Calculated properties

formula & space group & system & theory & remark & result & experimental value \\
\hline
PtCoAl(100) surface & No. 107 & t$_{film}$ = 6.9 Å & PBEsol & - & net spin moment 0.5 μ_B/atom & - \\
BiSbSeTe2 & C2/m & sheet, 2 layers & HSE06@PBE & - & calculated smallest direct gap 0.751 eV & - \\
La$_{2}$Pd$_{2}$Cd(101) surface & No. 127 & t$_{film}$ = 7.0 Å & r²SCAN+rVV10 & doubtful: it includes the strain energy of another functional's geometry & specific surface energy 1.3 J m-2 & - \\
Ag4 Na4 S1 Se1 Te2 & I4mm, #107 & neutral selenium-on-silver antisite (Se$_\text{Ag}$), 24-atom cell, from the pure elements & PET-OMat-S+D3(BJ) (machine-learned potential) & - & energy of formation 1.0 eV & - \\
WMoSe$_{2}$Te$_{2}$ & No. 8 & - & LDA & - & electron effective mass m* 0.51 m_e & - \\
B2 TiRu(110) surface & - & t$_{film}$ = 6.5 Å & PBE & - & work function 4.6 eV & - \\
Ti$_{2}$Si$_{3}$C$_{5}$ & No. 156 & neutral point defect V$_\text{Si}$ (site 1 of 3), vs. pure elements, 30 atoms/cell & MACE-MPA-0 (machine-learned potential) & - & energy of formation 5.5 eV & - \\
Bi$_{2}$Te$_{3}$ & No. 166 & nanosheet, number of layers: 3 & rev-vdW-DF2 & - & ionization potential (IP) 5.2 eV & Bi2Te3 (R-3m): ionisation energy = 5.3 eV (photoemission threshold) \\
TiVSi4 & F222 & - & r2SCAN & doubtful: it includes the strain energy of another functional's geometry & ΔE$_{f}$ -0.5 eV per atom & - \\
NbWSe$_{4}$ & No. 187 & - & optB88-vdW & - & average DOS within approximately ±0.4 eV of the Fermi level 0.417 states/eV per atom & - \\
ordered Cs$_{0.25}$Rb$_{0.75}$(110) surface & No. 225 & t$_{film}$ = 4.0 Å & revPBE & doubtful: the k-mesh, or the interpolation on it, may be too coarse & average DOS within approximately ±0.2 eV of the Fermi level 0.875 states/eV per atom & - \\
ordered In$_{0.375}$Al$_{0.625}$P & No. 8 & neutral point defect In$_\text{P}$ (site 6 of 8), supercell of 32 atoms & PBEsol & - & calculated energy of the lowest unoccupied state relative to the highest occupied state 0.000 eV & - \\